Relaxed structures from a DFT study of As on N's site at the perfect screw dislocation in BN (F-43m)

They can include metastable forms and reference structures, such as a clean host or a free molecule. Learned potentials proposed many of the starting structures, and made any amorphous part.

The defect in the perfect supercell (AsB288N287, charge +2), relaxed in r2SCAN:
576
Lattice="13.2641 -12.5055 0 13.2641 12.5055 0 0 0 10.2107" pbc="T T T"
N 13.276 -10.937 0.001
B 14.749 -10.418 0.001
N 10.319 -8.858 0
N 14.744 -8.856 0
B 11.795 -8.334 0.001
B 16.213 -8.338 0.002
N 7.369 -6.776 0
N 11.791 -6.775 0
N 16.213 -6.773 0
B 8.843 -6.254 0
B 13.263 -6.252 0
B 17.676 -6.256 0.007
N 8.843 -4.693 0
N 13.261 -4.69 0
N 17.677 -4.69 0.003
B 5.899 -4.17 0
B 10.315 -4.171 0
B 14.728 -4.167 0.001
B 19.127 -4.167 0.035
N 5.9 -2.607 0
N 10.314 -2.608 0
N 14.726 -2.604 0
N 23.67 -2.6 0.033
B 2.963 -2.083 0.001
B 7.372 -2.09 0
B 11.784 -2.087 0
B 16.187 -2.078 0.004
N 2.958 -0.52 0.001
N 7.372 -0.525 0
N 11.786 -0.522 0
N 16.2 -0.517 0.001
N 20.611 -0.48 0.028
N 25.079 -0.513 0.004
B 0.026 0.009 0.003
B 4.43 -0.003 0.001
B 8.843 -0.009 0
B 13.256 0 0
B 17.666 0.011 0.006
B 22.116 0.017 0.018
N 4.427 1.562 0
N 8.843 1.559 0
N 13.259 1.564 0
N 17.677 1.568 0.001
N 22.108 1.566 0.002
B 5.897 2.072 0.001
B 10.317 2.072 0.001
B 14.731 2.087 0
B 19.148 2.095 0.003
B 23.589 2.092 0.003
N 5.897 3.643 0
N 10.316 3.642 0.001
N 14.734 3.65 0
N 19.155 3.65 0
B 7.367 4.138 0.004
B 11.794 4.163 0.001
B 16.209 4.173 0
B 20.631 4.171 0.001
N 7.369 5.723 0.001
N 11.792 5.732 0
N 16.212 5.734 0
B 8.851 6.177 0.014
B 13.274 6.253 0.001
B 17.687 6.255 0
N 8.848 7.816 0.007
N 13.274 7.818 0.002
N 17.689 7.816 0
B 10.366 8.336 0.004
B 14.753 8.34 0.001
N 14.755 9.903 0.002
B 11.862 10.428 0.026
N 19.08 -2.597 0.054
B 20.482 -2.035 0.244
B 12.537 -10.416 1.277
N 12.531 -8.857 1.276
N 16.952 -8.857 1.277
B 9.581 -8.335 1.277
B 14.004 -8.336 1.277
N 9.58 -6.776 1.276
N 14.001 -6.774 1.276
N 18.422 -6.774 1.277
B 6.632 -6.252 1.276
B 11.053 -6.253 1.276
B 15.469 -6.253 1.278
N 6.634 -4.691 1.276
N 11.052 -4.692 1.276
N 15.467 -4.689 1.278
N 19.888 -4.688 1.283
B 8.107 -4.172 1.276
B 12.521 -4.169 1.276
B 16.927 -4.166 1.285
B 21.349 -4.169 1.312
N 3.694 -2.605 1.277
N 8.107 -2.608 1.276
N 12.52 -2.606 1.276
N 16.912 -2.601 1.292
B 5.166 -2.087 1.277
B 9.578 -2.089 1.276
B 13.986 -2.082 1.277
B 18.356 -2.075 1.312
B 22.862 -2.069 1.299
N 0.752 -0.517 1.279
N 5.165 -0.522 1.277
N 9.579 -0.524 1.276
N 13.992 -0.519 1.276
N 18.4 -0.509 1.288
N 22.847 -0.518 1.279
B 2.225 0.003 1.278
B 6.636 -0.007 1.277
B 11.05 -0.005 1.276
B 15.46 0.006 1.278
B 19.866 0.034 1.31
B 24.334 0.009 1.28
N 2.219 1.565 1.277
N 6.635 1.56 1.277
N 11.051 1.561 1.277
N 15.467 1.567 1.276
N 19.886 1.579 1.283
N 24.323 1.565 1.277
B 3.69 2.083 1.278
B 8.106 2.071 1.278
B 12.524 2.083 1.276
B 16.938 2.092 1.278
B 21.367 2.094 1.282
N 8.106 3.642 1.277
N 12.524 3.648 1.276
N 21.369 3.649 1.277
N 16.944 3.652 1.276
B 9.582 4.147 1.28
B 5.157 4.163 1.28
B 14.001 4.17 1.276
B 18.417 4.175 1.277
N 9.581 5.727 1.279
N 14.001 5.734 1.276
N 18.422 5.733 1.276
B 6.622 6.245 1.288
B 11.065 6.248 1.279
B 15.479 6.255 1.276
N 11.061 7.815 1.279
N 15.481 7.818 1.277
B 12.55 8.339 1.282
B 16.957 8.338 1.277
N 12.563 9.903 1.29
B 14.031 10.425 1.284
N 21.355 -2.599 1.357
N 13.27 -10.941 2.553
B 14.745 -10.419 2.553
N 10.317 -8.859 2.553
N 14.742 -8.857 2.553
B 11.793 -8.335 2.553
B 16.212 -8.337 2.554
N 7.369 -6.774 2.553
N 11.79 -6.775 2.553
N 16.211 -6.773 2.553
B 8.843 -6.253 2.553
B 13.261 -6.253 2.553
B 17.677 -6.253 2.556
N 8.843 -4.692 2.553
N 13.259 -4.691 2.553
N 17.676 -4.687 2.555
B 5.899 -4.17 2.553
B 10.314 -4.171 2.553
B 14.724 -4.167 2.554
B 19.139 -4.163 2.565
N 5.901 -2.607 2.553
N 10.313 -2.608 2.552
N 14.719 -2.603 2.556
N 19.137 -2.599 2.566
N 23.589 -2.602 2.557
B 2.963 -2.083 2.555
B 7.372 -2.089 2.553
B 11.783 -2.086 2.553
B 16.18 -2.078 2.56
B 20.618 -2.075 2.599
N 2.958 -0.52 2.554
N 7.372 -0.524 2.553
N 11.785 -0.522 2.553
N 16.195 -0.514 2.556
N 20.621 -0.509 2.563
N 25.062 -0.519 2.554
B 0.014 0.005 2.554
B 4.43 -0.002 2.553
B 8.843 -0.007 2.553
B 13.255 0.001 2.553
B 17.661 0.015 2.56
B 22.103 0.011 2.56
N 4.427 1.563 2.553
N 8.843 1.56 2.553
N 13.258 1.565 2.552
N 17.674 1.573 2.555
N 22.105 1.566 2.553
B 5.898 2.079 2.554
B 10.315 2.076 2.553
B 14.73 2.089 2.553
B 19.145 2.101 2.559
B 23.584 2.089 2.554
N 5.897 3.647 2.553
N 10.315 3.646 2.553
N 14.733 3.651 2.552
N 19.154 3.655 2.553
B 7.367 4.161 2.555
B 11.792 4.166 2.553
B 16.208 4.174 2.552
B 20.63 4.174 2.554
N 7.367 5.731 2.553
N 11.79 5.732 2.553
N 16.211 5.734 2.552
B 8.839 6.247 2.559
B 13.27 6.253 2.554
B 17.686 6.256 2.552
N 8.841 7.814 2.555
N 13.271 7.817 2.555
N 17.689 7.816 2.553
B 10.323 8.339 2.556
B 14.751 8.339 2.554
N 14.755 9.902 2.556
B 11.811 10.427 2.558
B 12.534 -10.418 3.829
N 12.53 -8.858 3.829
N 16.951 -8.857 3.829
B 9.58 -8.335 3.829
B 14.003 -8.336 3.829
N 9.579 -6.776 3.829
N 14 -6.774 3.829
N 18.42 -6.772 3.829
B 6.632 -6.251 3.829
B 11.052 -6.253 3.829
B 15.469 -6.252 3.829
B 19.888 -6.255 3.829
N 6.634 -4.691 3.829
N 11.051 -4.692 3.829
N 15.466 -4.688 3.829
N 19.89 -4.687 3.829
B 8.107 -4.171 3.829
B 12.52 -4.169 3.829
B 16.93 -4.164 3.829
B 21.362 -4.167 3.829
N 3.695 -2.605 3.829
N 8.107 -2.608 3.829
N 12.517 -2.606 3.829
N 16.927 -2.6 3.829
N 21.364 -2.601 3.829
B 5.167 -2.086 3.829
B 9.578 -2.089 3.829
B 13.982 -2.082 3.829
B 18.393 -2.075 3.829
B 22.849 -2.076 3.829
N 0.747 -0.519 3.829
N 5.165 -0.522 3.829
N 9.579 -0.524 3.829
N 13.989 -0.518 3.829
N 18.405 -0.511 3.829
N 22.843 -0.518 3.829
B 2.222 0.002 3.829
B 6.636 -0.005 3.829
B 11.049 -0.004 3.829
B 15.457 0.008 3.829
B 19.878 0.019 3.829
B 24.325 0.006 3.829
N 2.217 1.565 3.829
N 6.635 1.562 3.829
N 11.051 1.562 3.829
N 15.465 1.569 3.829
N 19.887 1.574 3.829
N 24.32 1.564 3.829
B 3.689 2.083 3.829
B 8.106 2.077 3.829
B 12.523 2.083 3.829
B 16.935 2.095 3.829
B 21.365 2.093 3.829
N 8.106 3.646 3.829
N 12.524 3.649 3.829
N 21.368 3.649 3.829
N 16.943 3.654 3.829
B 5.157 4.165 3.829
B 9.578 4.162 3.829
B 14 4.17 3.829
B 18.416 4.177 3.829
N 9.578 5.731 3.829
N 14.001 5.733 3.829
N 18.421 5.735 3.829
B 11.056 6.252 3.829
B 15.478 6.255 3.829
N 11.055 7.818 3.829
N 15.481 7.817 3.829
B 12.538 8.339 3.829
B 16.957 8.338 3.829
N 12.538 9.903 3.829
B 14.019 10.425 3.829
N 13.271 -10.94 5.105
B 14.745 -10.419 5.105
N 10.318 -8.859 5.105
N 14.742 -8.857 5.105
B 11.793 -8.335 5.105
B 16.212 -8.337 5.104
N 7.369 -6.774 5.105
N 11.79 -6.775 5.105
N 16.211 -6.773 5.105
B 8.843 -6.253 5.105
B 13.261 -6.253 5.105
B 17.677 -6.253 5.102
N 8.843 -4.692 5.105
N 13.259 -4.69 5.105
N 17.676 -4.687 5.103
B 5.899 -4.17 5.105
B 10.314 -4.171 5.105
B 14.724 -4.167 5.104
B 19.139 -4.163 5.093
N 5.901 -2.607 5.105
N 10.313 -2.608 5.106
N 14.719 -2.603 5.102
N 19.137 -2.599 5.092
N 23.589 -2.602 5.101
B 2.963 -2.083 5.103
B 7.372 -2.089 5.105
B 11.783 -2.086 5.105
B 16.18 -2.078 5.098
B 20.618 -2.074 5.059
N 2.958 -0.52 5.104
N 7.372 -0.524 5.105
N 11.785 -0.522 5.105
N 16.194 -0.514 5.102
N 20.621 -0.509 5.094
N 25.062 -0.519 5.104
B 0.014 0.005 5.104
B 4.43 -0.002 5.104
B 8.843 -0.007 5.105
B 13.255 0.001 5.105
B 17.661 0.015 5.098
B 22.103 0.011 5.098
N 4.427 1.563 5.105
N 8.843 1.56 5.105
N 13.258 1.565 5.106
N 17.674 1.573 5.103
N 22.105 1.566 5.104
B 5.898 2.079 5.104
B 10.316 2.076 5.105
B 14.73 2.089 5.105
B 19.145 2.101 5.099
B 23.584 2.089 5.104
N 5.897 3.647 5.105
N 10.315 3.646 5.105
N 14.733 3.651 5.106
N 19.154 3.655 5.104
B 7.367 4.161 5.103
B 11.792 4.166 5.105
B 16.208 4.174 5.105
B 20.63 4.174 5.104
N 7.367 5.731 5.105
N 11.79 5.733 5.105
N 16.211 5.734 5.105
B 8.839 6.247 5.099
B 13.27 6.253 5.104
B 17.687 6.256 5.105
N 8.841 7.814 5.104
N 13.271 7.817 5.103
N 17.689 7.816 5.105
B 10.323 8.339 5.102
B 14.751 8.339 5.104
N 14.755 9.902 5.102
B 11.811 10.427 5.1
B 21.349 -4.168 6.346
N 21.355 -2.598 6.3
B 18.356 -2.075 6.346
B 19.866 0.034 6.348
B 12.537 -10.416 6.38
N 12.531 -8.857 6.381
N 16.953 -8.857 6.381
B 9.581 -8.334 6.38
B 14.004 -8.335 6.381
N 9.58 -6.776 6.382
N 14.001 -6.774 6.381
N 18.422 -6.773 6.381
B 6.632 -6.252 6.381
B 11.053 -6.253 6.381
B 15.469 -6.253 6.38
N 6.634 -4.691 6.382
N 11.052 -4.692 6.382
N 15.467 -4.689 6.38
N 19.888 -4.688 6.375
B 8.107 -4.172 6.382
B 12.521 -4.169 6.381
B 16.927 -4.166 6.373
N 3.694 -2.605 6.381
N 8.107 -2.608 6.382
N 12.52 -2.606 6.382
N 16.912 -2.601 6.366
B 5.166 -2.087 6.381
B 9.578 -2.089 6.382
B 13.986 -2.082 6.38
B 22.862 -2.069 6.359
N 0.752 -0.517 6.379
N 5.165 -0.522 6.381
N 9.579 -0.524 6.382
N 13.992 -0.519 6.382
N 18.4 -0.509 6.37
N 22.847 -0.518 6.378
B 2.225 0.003 6.38
B 6.636 -0.007 6.381
B 11.05 -0.005 6.381
B 15.46 0.006 6.38
B 24.334 0.009 6.378
N 2.219 1.566 6.381
N 6.635 1.56 6.381
N 11.051 1.561 6.381
N 15.467 1.568 6.381
N 19.886 1.579 6.374
N 24.323 1.565 6.381
B 3.69 2.083 6.38
B 8.107 2.071 6.38
B 12.524 2.083 6.381
B 16.938 2.093 6.38
B 21.367 2.094 6.376
N 8.107 3.642 6.381
N 12.524 3.649 6.382
N 21.369 3.649 6.381
N 16.944 3.652 6.382
B 9.582 4.148 6.378
B 5.157 4.163 6.378
B 14.001 4.17 6.381
B 18.417 4.175 6.381
N 9.581 5.727 6.379
N 14.001 5.734 6.381
N 18.422 5.733 6.382
B 6.622 6.245 6.37
B 11.065 6.248 6.38
B 15.479 6.255 6.381
N 11.061 7.815 6.379
N 15.481 7.818 6.381
B 12.55 8.339 6.376
B 16.957 8.338 6.381
N 12.563 9.903 6.368
B 14.031 10.425 6.373
B 20.483 -2.033 7.415
B 19.127 -4.167 7.623
N 19.08 -2.597 7.604
N 23.67 -2.599 7.625
N 20.611 -0.479 7.629
B 22.116 0.018 7.64
B 8.851 6.177 7.645
B 11.862 10.428 7.632
N 13.276 -10.937 7.657
B 14.749 -10.417 7.657
N 10.319 -8.858 7.658
N 14.744 -8.855 7.658
B 11.795 -8.334 7.657
B 16.214 -8.338 7.656
N 7.369 -6.776 7.658
N 11.791 -6.775 7.658
N 16.213 -6.773 7.658
B 8.843 -6.254 7.658
B 13.263 -6.252 7.658
B 17.676 -6.256 7.651
N 8.843 -4.693 7.658
N 13.261 -4.69 7.658
N 17.677 -4.69 7.655
B 5.899 -4.17 7.658
B 10.315 -4.171 7.658
B 14.728 -4.167 7.657
N 5.9 -2.607 7.658
N 10.314 -2.608 7.658
N 14.726 -2.603 7.658
B 2.963 -2.083 7.657
B 7.372 -2.09 7.658
B 11.784 -2.087 7.658
B 16.187 -2.078 7.653
N 2.958 -0.519 7.657
N 7.372 -0.525 7.658
N 11.786 -0.522 7.658
N 16.2 -0.517 7.657
N 25.079 -0.513 7.654
B 0.026 0.01 7.655
B 4.43 -0.003 7.657
B 8.843 -0.009 7.658
B 13.256 0 7.658
B 17.666 0.011 7.652
N 4.427 1.562 7.658
N 8.843 1.559 7.658
N 13.259 1.564 7.658
N 17.677 1.568 7.657
N 22.108 1.566 7.656
B 5.897 2.073 7.657
B 10.317 2.072 7.657
B 14.731 2.087 7.658
B 19.148 2.095 7.655
B 23.589 2.092 7.655
N 5.897 3.643 7.658
N 10.316 3.642 7.657
N 14.734 3.65 7.658
N 19.155 3.651 7.658
B 7.367 4.138 7.654
B 11.794 4.163 7.657
B 16.209 4.173 7.658
B 20.631 4.171 7.657
N 7.369 5.723 7.657
N 11.792 5.732 7.658
N 16.212 5.734 7.658
B 13.274 6.253 7.657
B 17.687 6.255 7.658
N 8.847 7.818 7.652
N 13.274 7.818 7.657
N 17.689 7.816 7.658
B 10.366 8.336 7.654
B 14.753 8.34 7.657
N 14.755 9.903 7.656
B 12.546 -10.411 8.934
N 12.534 -8.854 8.934
N 16.953 -8.858 8.934
B 9.581 -8.336 8.934
B 14.007 -8.334 8.934
N 9.58 -6.777 8.934
N 14.003 -6.772 8.934
N 18.42 -6.776 8.934
B 6.632 -6.253 8.934
B 11.053 -6.254 8.934
B 15.472 -6.252 8.934
N 6.634 -4.692 8.934
N 11.052 -4.692 8.934
N 15.472 -4.688 8.934
N 19.888 -4.683 8.934
B 21.371 -4.54 8.935
B 8.107 -4.172 8.934
B 12.522 -4.169 8.934
B 16.934 -4.165 8.934
N 3.694 -2.605 8.934
N 8.107 -2.609 8.934
N 12.521 -2.606 8.934
N 16.931 -2.601 8.934
As 21.369 -2.532 8.934
B 5.166 -2.087 8.934
B 9.579 -2.09 8.934
B 13.988 -2.083 8.934
B 18.381 -2.068 8.934
B 23.137 -2.04 8.934
N 0.754 -0.516 8.934
N 5.165 -0.523 8.934
N 9.579 -0.525 8.934
N 13.994 -0.519 8.934
N 18.41 -0.516 8.934
N 22.877 -0.485 8.934
B 2.227 0.002 8.934
B 6.636 -0.009 8.934
B 11.051 -0.006 8.934
B 15.462 0.005 8.934
B 19.868 0.019 8.934
B 24.368 0.029 8.934
N 2.22 1.566 8.934
N 6.635 1.559 8.934
N 11.051 1.56 8.934
N 15.468 1.566 8.934
N 19.889 1.568 8.934
N 24.331 1.575 8.934
B 3.691 2.08 8.934
B 8.107 2.067 8.934
B 12.525 2.082 8.934
B 16.939 2.091 8.934
B 21.368 2.089 8.934
N 8.107 3.641 8.934
N 12.525 3.648 8.934
N 21.369 3.645 8.934
N 16.945 3.65 8.934
B 5.156 4.149 8.934
B 9.585 4.138 8.934
B 14.002 4.169 8.934
B 18.418 4.173 8.934
N 9.581 5.722 8.934
N 14.002 5.734 8.934
N 18.422 5.733 8.934
B 6.616 6.177 8.934
B 11.071 6.245 8.934
B 15.48 6.255 8.934
N 11.066 7.816 8.934
N 15.481 7.818 8.934
B 12.557 8.341 8.934
B 16.957 8.338 8.934
N 12.561 9.904 8.934
B 14.032 10.426 8.934
